oxidative addition RuH2(PF3)3(g) + N2H4(g) → RuH2(NH2)2(PF3)3(g)
functional: ωB97X-D3(BJ)
remark: a species has a lower, rearranged form; a species is a high-lying quintet, not what would really form
Hirshfeld charge on the Ru in the product: 0.07 e